Simulation summary

Nb_Ni defect 1.4 Å beneath the Al-terminated (100) surface of NiAl; RPBE on rescaled rev-vdW-DF2 geometries (remark: the same calculation in rev-vdW-DF2 missed its lab check on pure metals; the clean slab may be magnetic; metastable, as a structure with a displaced host atom lies lower); formation energy of substitutional Nb on the Ni site, referenced to solid Nb and ferromagnetic solid Ni: 1.43 eV